[r2SCAN] Ti2PH2 [P-3m1]: formation energy = -0.8 eV per atom
[r2SCAN] YPt2Al2 [I4/mmm]: mean absorption of a small sphere in water from 700 to 1350 nm = 3.7 μm² per μm³, mean absorption of a small sphere in water from 400 to 700 nm = 30.3 μm² per μm³
[HSE06] KMn2SbSe [C2/m]: calculated least direct gap = 1.60 eV
[r²SCAN+D4] I8LiNb3 [P3m1]: net magnetic moment = 0.0 μB per atom
[r²SCAN+rVV10] defect chalcopyrite CdAl2Te4 [I-4]: formation energy = -0.6 eV per atom
[r²SCAN+rVV10] NaPb2SbTe4 [P2/m]: volume = 32 Å³ per atom
[r2SCAN] YIrP [Pnma]: density = 10.14 g/cm³, energy above competing phases = 133 meV/atom, cohesive energy = 6.10 eV/atom, states at Fermi level = 0.44 per eV per atom
[HSE06] AsF4Tl [P2_1/m] (remark: without LO-TO splitting): highest zone-center phonon frequency = 640 cm⁻¹
[scattering in proportion to the density of states in r²SCAN with spin-orbit coupling] BiCsPb [Imm2]: Seebeck coefficient without doping at 600 K, with scattering in proportion to the density of states = -207 μV/K, Seebeck coefficient with 10²⁰ electrons per cm³ at 600 K, with scattering in proportion to the density of states = -161 μV/K, Seebeck coefficient with 10²⁰ holes per cm³ at 600 K, with scattering in proportion to the density of states = 201 μV/K
[PBEsol] Th3Ru [Cmcm]: formation energy = -0.3 eV per atom
[r²SCAN+D4] Cl3Li6N [R-3]: formation energy = -1.4 eV per atom
[r²SCAN+rVV10] RaAc3Bi4 [Pm-3m]: formation energy = -1.1 eV per atom
[r2SCAN] NiPdZn2 [P4/mmm]: resistivity at 300 K = 5 μΩ cm
[r2SCAN] Rb2Hg3PbBi4 [P4mm]: width of the hyperbolic range of photon energy = 0.02 eV, chroma C* = 3, lightness L* = 71, redness a* = 2, yellowness b* = -2, least plasma energy over polarisations = 1.25 eV
[derived from HSE06 and from r²SCAN's bands fitted to HSE06's (with spin-orbit coupling)] CuZn2AlS4 [I-42m], temperature: 300, bands: hse06, carriers: holes, doping: 19: calculated band gap with spin-orbit coupling = 3.01 eV
[r²SCAN+rVV10] AgSbSn2Te4 [Cmmm]: share of sunlight that a flat surface absorbs = 31 %, plasmonic quality −ε1/ε2 at 633 nm = 0.13, reflectance at 633 nm = 71 %, transmittance of daylight through a film 10 nm thick = 8 %, contrast of the reflectance between polarisations at 633 nm = 3 points, mean ε2 of the transitions between bands from 800 to 2500 nm = 43.5